First-principles data

| Compound | Space group | Case | Functional | Remark | Result |
|---|---|---|---|---|---|
| cation-ordered wurtzite Zn$_3$WN$_4$(0 1 0) slab | - | - | r2SCAN | on (010), nearest to N and Zn | energy barrier for dissociating gaseous H$_2$ on the surface (r²SCAN) 0.3 eV; H$_2$ dissociation barrier relative to the adsorbed molecule at the r2SCAN level 0.41 eV; r2SCAN TS energy for H$_2$ dissociation relative to the gas-phase molecule and clean surface 0.30 eV |
| Zn$_8$FeGa$_3$O$_9$N$_3$(0 1 0) slab | P1 | - | r2SCAN | on the ZnO side of (010), next to O and Zn | energy barrier for dissociating gaseous H$_2$ on the surface (r²SCAN) 0.07 eV; H$_2$ dissociation barrier relative to the adsorbed molecule at the r2SCAN level 0.22 eV; r2SCAN TS energy for H$_2$ dissociation relative to the gas-phase molecule and clean surface 0.07 eV; dissociative chemisorption energy of H$_2$ with fragments on neighbouring sites at the r²SCAN level -0.36 eV |
| Ca$_2$Zr$_3$O$_8$(0 2 $\bar{1}$) slab | P$\bar{1}$ | - | r2SCAN | on (02−1), next to O and Zr | energy barrier for dissociating gaseous H$_2$ on the surface (r²SCAN) 0.45 eV; H$_2$ dissociation barrier relative to the adsorbed molecule at the r2SCAN level 0.59 eV; r2SCAN TS energy for H$_2$ dissociation relative to the gas-phase molecule and clean surface 0.45 eV; dissociative chemisorption energy of H$_2$ with fragments on neighbouring sites at the r²SCAN level -0.36 eV |
| LiCaZnSiC$_6$(0001) slab | P$\bar{3}$m1 | - | r2SCAN | on the Ca side of (0001), next to Ca | energy barrier for dissociating gaseous H$_2$ on the surface (r²SCAN) 0.21 eV; dissociative chemisorption energy of H$_2$ with fragments on neighbouring sites at the r²SCAN level -1.13 eV; r2SCAN TS energy for H$_2$ dissociation relative to the gas-phase molecule and clean surface 0.21 eV |
| InHf$_2$ZrS$_6$(0 0 1) slab | Cm | - | r2SCAN | on the second side of (001), next to S and Zr | energy barrier for dissociating gaseous H$_2$ on the surface (r²SCAN) 2.17 eV; dissociative chemisorption energy of H$_2$ with fragments on neighbouring sites at the r²SCAN level 1.98 eV; r2SCAN TS energy for H$_2$ dissociation relative to the gas-phase molecule and clean surface 2.17 eV |
| Zr3In2N2 | R-3m | (0001) surface | r2SCAN | on (0001), next to In | energy barrier for dissociating gaseous H$_2$ on the surface (r²SCAN) 1.09 eV; r2SCAN TS energy for H$_2$ dissociation relative to the gas-phase molecule and clean surface 1.09 eV; dissociative chemisorption energy of H$_2$ with fragments on neighbouring sites at the r²SCAN level 0.27 eV |
| Ir$_5$Pt$_2$(0001) slab | R$\bar{3}$m | - | r2SCAN | on (0001), nearest to Pt | energy barrier for dissociating gaseous H$_2$ on the surface (r²SCAN) 0.01 eV |
| Y$_3$AlO$_6$(1 1 0) slab | Cmc2$_1$ | - | r2SCAN | on (110), next to O and Y | energy barrier for dissociating gaseous H$_2$ on the surface (r²SCAN) 0.34 eV; H$_2$ dissociation barrier relative to the adsorbed molecule at the r2SCAN level 0.47 eV; r2SCAN TS energy for H$_2$ dissociation relative to the gas-phase molecule and clean surface 0.34 eV; dissociative chemisorption energy of H$_2$ with fragments on neighbouring sites at the r²SCAN level -0.13 eV |
| Rh$_6$Pd$_2$Zn$_6$Te(0 0 1) slab | P$\bar{4}$m2 | - | the study of a molecule's splitting in DFT (r2SCAN, on a path from the gas that only a learned potential relaxed) | on (001) | energy barrier for dissociating gaseous H$_2$ on the surface (r²SCAN) 0 eV |
| cuspidine-type La$_4$Ga$_2$O$_9$(1 1 $\bar{1}$) slab | - | - | r2SCAN | on (11−1), with the saddle 0.05 eV below the gas | energy barrier for dissociating gaseous H$_2$ on the surface (r²SCAN) 0 eV |
| spinel CuZr$_2$S$_4$(1 0 0) slab | - | - | r2SCAN | on the second side of (100), nearest to S and Zr | energy barrier for dissociating gaseous H$_2$ on the surface (r²SCAN) 1.07 eV; H$_2$ dissociation barrier relative to the adsorbed molecule at the r2SCAN level 1.22 eV; r2SCAN TS energy for H$_2$ dissociation relative to the gas-phase molecule and clean surface 1.07 eV; dissociative chemisorption energy of H$_2$ with fragments on neighbouring sites at the r²SCAN level 0.95 eV |
| Mg$_4$Pd$_5$Sb$_4$(1 1 0) slab | P$\bar{4}$3m | - | r2SCAN | on the MgPdSb side of (110), nearest to Pd | energy barrier for dissociating gaseous H$_2$ on the surface (r²SCAN) 0.11 eV; H$_2$ dissociation barrier relative to the adsorbed molecule at the r2SCAN level 0.17 eV; r2SCAN TS energy for H$_2$ dissociation relative to the gas-phase molecule and clean surface 0.11 eV; dissociative chemisorption energy of H$_2$ with fragments on neighbouring sites at the r²SCAN level -0.08 eV |
| Sc$_2$GeSe(10$\bar{1}$4) slab | R$\bar{3}$m | - | r2SCAN | on (10−14), next to Ge and Sc | energy barrier for dissociating gaseous H$_2$ on the surface (r²SCAN) 0.64 eV; H$_2$ dissociation barrier relative to the adsorbed molecule at the r2SCAN level 0.82 eV; r2SCAN TS energy for H$_2$ dissociation relative to the gas-phase molecule and clean surface 0.64 eV; dissociative chemisorption energy of H$_2$ with fragments on neighbouring sites at the r²SCAN level 0.62 eV |
| rock-salt hafnium nitride(1 0 0) slab | Fm$\bar{3}$m | - | r2SCAN | on (100), next to Hf | energy barrier for dissociating gaseous H$_2$ on the surface (r²SCAN) 0.13 eV; H$_2$ dissociation barrier relative to the adsorbed molecule at the r2SCAN level 0.27 eV; r2SCAN TS energy for H$_2$ dissociation relative to the gas-phase molecule and clean surface 0.13 eV; dissociative chemisorption energy of H$_2$ with fragments on neighbouring sites at the r²SCAN level -0.82 eV |
| (NO$_2$)IrF$_6$(0 1 0) slab | Cmmm | - | r2SCAN | on (010), nearest to F and N | energy barrier for dissociating gaseous H$_2$ on the surface (r²SCAN) 1.07 eV; r2SCAN TS energy for H$_2$ dissociation relative to the gas-phase molecule and clean surface 1.07 eV |
| Al2O | P-3m1 | (0001) surface | r2SCAN | on the first side of (0001), next to Al | energy barrier for dissociating gaseous H$_2$ on the surface (r²SCAN) 0.95 eV; r2SCAN TS energy for H$_2$ dissociation relative to the gas-phase molecule and clean surface 0.95 eV; dissociative chemisorption energy of H$_2$ with fragments on neighbouring sites at the r²SCAN level 0.20 eV |
| Zr$_3$Pb$_2$C$_2$(0001) slab | R$\bar{3}$m | - | r2SCAN | on (0001), next to Pb | energy barrier for dissociating gaseous H$_2$ on the surface (r²SCAN) 1.32 eV; r2SCAN TS energy for H$_2$ dissociation relative to the gas-phase molecule and clean surface 1.32 eV; dissociative chemisorption energy of H$_2$ with fragments on neighbouring sites at the r²SCAN level 0.79 eV |
| Hf7N8 | Fm-3m | (100) surface | r2SCAN | on the Hf3N4 side of (100), next to Hf and N | energy barrier for dissociating gaseous H$_2$ on the surface (r²SCAN) 0.28 eV; H$_2$ dissociation barrier relative to the adsorbed molecule at the r2SCAN level 0.43 eV; r2SCAN TS energy for H$_2$ dissociation relative to the gas-phase molecule and clean surface 0.28 eV; dissociative chemisorption energy of H$_2$ with fragments on neighbouring sites at the r²SCAN level -0.58 eV |
| Hf$_3$Sn$_2$B$_3$(0001) slab | P$\bar{6}$m2 | - | r2SCAN | on (0001), next to Sn | energy barrier for dissociating gaseous H$_2$ on the surface (r²SCAN) 0.79 eV; r2SCAN TS energy for H$_2$ dissociation relative to the gas-phase molecule and clean surface 0.79 eV; dissociative chemisorption energy of H$_2$ with fragments on neighbouring sites at the r²SCAN level 0.18 eV |
| LiNi2ScO4 | Cmmm | (021) surface | r2SCAN | on (021), next to Ni and O | energy barrier for dissociating gaseous H$_2$ on the surface (r²SCAN) 0.46 eV; H$_2$ dissociation barrier relative to the adsorbed molecule at the r2SCAN level 0.57 eV; r2SCAN TS energy for H$_2$ dissociation relative to the gas-phase molecule and clean surface 0.46 eV; dissociative chemisorption energy of H$_2$ with fragments on neighbouring sites at the r²SCAN level 0.22 eV |
| Zn$_2$FeRu(P$_2$O$_7$)$_2$(1 1 0) slab | P$\bar{1}$ | - | the study of a molecule's splitting in DFT (r2SCAN, on a path from the gas that only a learned potential relaxed) | on (110) | energy barrier for dissociating gaseous H$_2$ on the surface (r²SCAN) 0 eV |
| wurtzite-derived Mg$_2$PN$_3$(1 0 0) slab | - | - | r2SCAN | on (100), next to Mg and N | energy barrier for dissociating gaseous H$_2$ on the surface (r²SCAN) 0 eV; H$_2$ dissociation barrier relative to the adsorbed molecule at the r2SCAN level 0.13 eV; r2SCAN TS energy for H$_2$ dissociation relative to the gas-phase molecule and clean surface 0.00 eV; dissociative chemisorption energy of H$_2$ with fragments on neighbouring sites at the r²SCAN level -0.46 eV |
| Y$_4$BiSe$_4$(0 0 1) slab | I4/m | - | r2SCAN | on (001), next to Bi and Y | energy barrier for dissociating gaseous H$_2$ on the surface (r²SCAN) 1.11 eV; H$_2$ dissociation barrier relative to the adsorbed molecule at the r2SCAN level 1.30 eV; r2SCAN TS energy for H$_2$ dissociation relative to the gas-phase molecule and clean surface 1.11 eV; dissociative chemisorption energy of H$_2$ with fragments on neighbouring sites at the r²SCAN level 1.04 eV |
| Ni$_8$Cu$_3$ZnGa$_2$Ge$_5$(0 0 1) slab | Amm2 | - | r2SCAN | on the Ga side of (001), with the saddle 0.25 eV below the gas | energy barrier for dissociating gaseous H$_2$ on the surface (r²SCAN) 0 eV |
| Ru$_3$BiSb$_5$(0 1 0) slab | Pc | - | r2SCAN | on (010), next to Ru | energy barrier for dissociating gaseous H$_2$ on the surface (r²SCAN) 0.3 eV; H$_2$ dissociation barrier relative to the adsorbed molecule at the r2SCAN level 0.95 eV; r2SCAN TS energy for H$_2$ dissociation relative to the gas-phase molecule and clean surface 0.30 eV; dissociative chemisorption energy of H$_2$ with fragments on neighbouring sites at the r²SCAN level 0.15 eV |
| CoNiAlSi$_2$(11$\bar{2}$0) slab | P3m1 | - | r2SCAN | on (11−20), nearest to Co | energy barrier for dissociating gaseous H$_2$ on the surface (r²SCAN) 0.12 eV |
| MgNiAs | Pnma | (210) surface | r2SCAN | on (210), nearest to Ni | energy barrier for dissociating gaseous H$_2$ on the surface (r²SCAN) 0.12 eV |
| Mg$_3$Pd$_{20}$Si$_6$(0 0 1) slab | I4/mmm | - | r2SCAN | on the Pd side of (001), with the saddle 0.08 eV below the gas | energy barrier for dissociating gaseous H$_2$ on the surface (r²SCAN) 0 eV |
| Ta$_5$Sb$_4$(1 1 0) slab | I4/m | - | r2SCAN | on (110), with the saddle 0.02 eV below the gas | energy barrier for dissociating gaseous H$_2$ on the surface (r²SCAN) 0 eV |
| Hf$_2$Sb$_2$N(0001) slab | P$\bar{3}$m1 | - | r2SCAN | on (0001), next to Hf and Sb | energy barrier for dissociating gaseous H$_2$ on the surface (r²SCAN) 2.57 eV; r2SCAN TS energy for H$_2$ dissociation relative to the gas-phase molecule and clean surface 2.57 eV |
| Mg2Be17 | R-3m | (10-11) surface | r2SCAN | on the Be side of (10−11) | energy barrier for dissociating gaseous H$_2$ on the surface (r²SCAN) 0 eV |
| Ba$_3$TiO$_5$(1 0 1) slab | P4/ncc | - | r2SCAN | on (101), next to Ba and O | energy barrier for dissociating gaseous H$_2$ on the surface (r²SCAN) 0.07 eV; H$_2$ dissociation barrier relative to the adsorbed molecule at the r2SCAN level 0.19 eV; r2SCAN TS energy for H$_2$ dissociation relative to the gas-phase molecule and clean surface 0.07 eV; dissociative chemisorption energy of H$_2$ with fragments on neighbouring sites at the r²SCAN level -0.12 eV |